{"formula": "Ca3Pm3Tl2ON", "sg": "P4mm", "xc": "r2SCAN+rVV10", "shear modulus [GPa]": 54.3, "Young's modulus [GPa]": 130}
{"formula": "TiGe2O6", "sg": "C2/c", "xc": "r²SCAN", "shear modulus [GPa]": 54, "Young's modulus [GPa]": 137}
{"formula": "MnGa3", "sg": "P4_2/mnm", "xc": "r²SCAN", "shear modulus [GPa]": 58, "Young's modulus [GPa]": 140}
{"formula": "Cr2GaC", "sg": "P6_3/mmc", "xc": "r²SCAN", "shear modulus [GPa]": 89, "Young's modulus [GPa]": 222}
{"formula": "V6CSb2Te2", "sg": "R-3m", "xc": "GGA-PBEsol", "shear modulus [GPa]": 60, "Young's modulus [GPa]": 156}
{"formula": "Ta4C3", "sg": "R-3m", "xc": "r²SCAN", "shear modulus [GPa]": 186, "Young's modulus [GPa]": 462}
{"formula": "spherocobaltite (CoCO3)", "xc": "r2SCAN+U", "shear modulus [GPa]": 61, "Young's modulus [GPa]": 160}
{"formula": "NiSi", "sg": "P6/mmm", "xc": "r²SCAN", "shear modulus [GPa]": 90, "Young's modulus [GPa]": 232, "experiment": "NiSi (Pnma): Young's modulus 132 GPa (average in polycrystalline thin film)"}
{"formula": "MoPO4", "sg": "P-1", "xc": "r2SCAN+U", "shear modulus [GPa]": 55, "Young's modulus [GPa]": 142}
{"formula": "Mn2FeCo2", "sg": "R-3m", "xc": "r²SCAN", "shear modulus [GPa]": 70, "Young's modulus [GPa]": 179}
{"formula": "MnF4", "sg": "I4_1md", "xc": "r2SCAN+U", "shear modulus [GPa]": 22, "Young's modulus [GPa]": 57}
{"formula": "MnAl3PS4", "sg": "P3m1", "xc": "r2SCAN+rVV10", "shear modulus [GPa]": 28, "Young's modulus [GPa]": 72}